DFT results

compound, theory, result
tetragonal tin dioxide (100)/rhombohedral KHoS2(10-11) stack, r2SCAN+rVV10, work of interfacial separation 0.692 J m-2; shortest interatomic distance across the interface 2.31 angstrom; interface dipole Δ 1.87 eV
trigonal BaMg2As2(10-11)/rhombohedral Ag3AsSe3(11-20) stack, r2SCAN+rVV10, work of interfacial separation 0.793 J m-2; shortest interatomic distance across the interface 2.53 angstrom; interface dipole Δ -1.28 eV
"Pnnm FeSe2(010) on P212121 BaSiO3(001), fit 2", r2SCAN+rVV10, work of interfacial separation 0.420 J m-2; shortest interatomic distance across the interface 2.91 angstrom; interface dipole Δ 0.970 eV
orthorhombic Nb5B6(010)/fcc palladium(110) stack, r2SCAN+rVV10, work of interfacial separation 5.12 J m-2; shortest interatomic distance across the interface 2.22 angstrom; work function of the film minus that of the substrate -1.04 eV